{"formula": "Mg15Si", "sg": "P-6m2", "xc": "LDA", "density of states N(E) averaged over approximately EF ± 0.4 eV [states/eV per atom]": 0.363}
{"formula": "Sn3Si5CGe7", "sg": "Cm", "case": "neutral Si vacancy (site 3 of 5), 48-atom cell", "xc": "HSE06", "density of states N(E) averaged over approximately EF ± 0.4 eV [states/eV per atom]": 0.131}
{"formula": "Y4ScAs5", "sg": "I4/m", "case": "Ti_Sc center, 1 out of 4", "xc": "BEEF-vdW", "density of states N(E) averaged over approximately EF ± 0.4 eV [states/eV per atom]": 0.182}
{"formula": "Ge2BiGaTe5", "sg": "R3m", "xc": "r²SCAN", "density of states N(E) averaged over approximately EF ± 0.4 eV [states/eV per atom]": 0.310}